First-principles data

Al₂O₃ on (0001)-oriented GaN, Ga vacancy (charge -3; 3.4 Å into the GaN from the interface at the Ga face (0001) of GaN; nearest its centre are N at 2.1 Å, N at 2.2 Å and N at 2.2 Å) in a stack by PBEsol on HSE06 geometries (remark: atoms' shifts narrowly missed their lab check; one small model of the interface; the glass has partly ordered; includes a wider rearrangement of the stack) => initial-state N 1s binding energy shift due to the defect, for a single atom 2.1 Å from the defect centre -2.38 eV, defect-induced N 1s core-level binding energy shift (initial-state approximation, mean of 2 atoms at 2.2 Å from the defect centre, lower-valued of 2 groups there) -2.37 eV, defect-induced N 1s XPS binding energy shift in the initial-state approximation for the one atom of the higher-valued of 2 types located 2.2 Å from the center of the defect -2.26 eV, initial-state ΔBE of Ga 2p induced by the defect, mean of 3 atoms at 3.1 Å from the defect's centre, the 3rd most positive of 3 sorts at that distance -1.26 eV, initial-state defect-induced Ga 2p BE shift (mean of 2 atoms, 3.1 Å from the defect's centre, 2nd highest of 3 sorts there) -1.20 eV, initial-state Ga 2p BE shift due to the defect for the atom with the highest of 3 distinct values 3.1 Å from its center -1.11 eV
GaN/Si₃N₄ heterostructure formed on the polar surfaces of GaN, N dangling bond (backed by two Si and one Ga) (charge 0; spin moment 1 μB; 1.2 Å into the amorphous Si3N4 from the interface at the Ga face (0001) of GaN; nearest its centre are N at 0.0 Å, Si at 1.7 Å and Si at 1.8 Å) in a stack by PBEsol on HSE06 geometries (remark: atoms' shifts narrowly missed their lab check; one small model of the interface; the carrier is trapped on other atoms nearby) => defect-induced N 1s XPS binding energy shift in the initial-state approximation for the one atom of the higher-valued of 2 types located 2.8 Å from the center of the defect -0.04 eV, defect-induced N 1s core-level binding energy shift (initial-state approximation, mean of 2 atoms at 2.9 Å from the defect centre, lower-valued of 2 groups there) -0.14 eV, defect-induced N 1s XPS binding energy shift in the initial-state approximation for the one atom of the higher-valued of 2 types located 2.9 Å from the center of the defect -0.07 eV, initial-state N 1s binding energy shift due to the defect, for a single atom 3.0 Å from the defect centre -0.01 eV, initial-state Ga 2p binding energy shift due to the defect, for a single atom 3.0 Å from the defect centre 0.00 eV, initial-state N 1s binding energy shift due to the defect, for a single atom 3.1 Å from the defect centre -0.16 eV
Al₀.₂₅Ga₀.₇₅N/Si₃N₄ heterostructure formed on the polar surfaces of Al₀.₂₅Ga₀.₇₅N, N dangling bond (backed by two Si and one Ga) (charge -1; 1.1 Å into the amorphous Si3N4 from the interface at the metal face (0001) of Al0.25Ga0.75N; nearest its centre are N at 0.0 Å, Si at 1.7 Å and Si at 1.7 Å) in a stack by PBEsol on HSE06 geometries (remark: atoms' shifts narrowly missed their lab check; one small model of the interface) => initial-state N 1s binding energy shift due to the defect, for a single atom 3.3 Å from the defect centre -0.42 eV